formula, space group, system, measured, functional, remark, result
C₁₂H₁₄N₄O₆Hg, P-1, -, -, rev-vdW-DF2, doubtful: it includes the strain energy of another functional's geometry, ΔHf -0.4 eV/atom
FeTi₂Si₂, C2/m, "(001) biaxial strain, ε = -1%", -, PBEsol, -, R(589 nm) 50.31 %; refractive index at 589 nm 3.053; optical extinction coefficient at a wavelength of 589 nm 2.855; refractive index at 193 nm 2.049; optical extinction coefficient at a wavelength of 193 nm 2.055
Sc2In2AlN5, R3m, -, -, PBEsol, -, average electron effective mass 0.40 m_0
UCo₂Ni₂Sn, Imm2, -, -, BEEF-vdW, doubtful: it includes the strain energy of another functional's geometry, ΔHf -0.1 eV/atom
Cd₂Be₃O₅, I-4m2, -, -, MS0, doubtful: it includes the strain energy of another functional's geometry, ΔHf -2.0 eV/atom
CrSb₂, Pnn2, [100] axis strained uniaxially by +2%, "unstrained CrSb2 (phase not stated): ordered moment 1.94 μB (for Cr, 4 K, neutron diffraction)", LDA, -, "near-Fermi-level density of states (DOS, window half-width ≈ 0.4 eV) 0.422 states/eV per atom; highest spin magnetic moment among all atomic sites 2.945 Bohr magnetons"
In₂Al₂BP₅, Cm, "(010) biaxial strain, ε = -2.4%", -, PET-MAD-S 1.6 (machine-learned potential), -, elastic strain energy 13.69 meV atom⁻¹; mean in-plane normal stress in the tension-positive convention -4.579 GPa
TaNbCN, P-1, -, -, PBEsol+DMFT, -, maximum long-time d-shell magnetic moment in the paramagnetic phase 0.034 Bohr magnetons; instantaneous d-shell moment (maximum over sites) 1.633 Bohr magnetons; quasi-particle mass in units of the bare band mass 1.040
C₁₆H₁₁BrO, P2₁/c, P = 3 GPa, -, r²SCAN+D3(BJ), doubtful: the cell isn't fully relaxed, harmonic mean of the directional hole effective masses 2.697 m_0
Ba4PbBr10, I4/m, -, -, PET-OMat-S (machine-learned potential), -, bulk modulus B0 25 GPa
AuAg, R-3m, -, -, HSE06, -, "near-Fermi-level density of states (DOS, window half-width ≈ 0.2 eV) 0.240 states/eV per atom; mean magnitude of the group velocity on the Fermi surface 15.54 10⁵ m/s; ΔE (vs. I41/amd phase) 25.03 meV atom⁻¹"
Ra₂LaOsO₆, Fm-3m, -, -, r2SCAN, -, magnetization M 0.3 μ_B/atom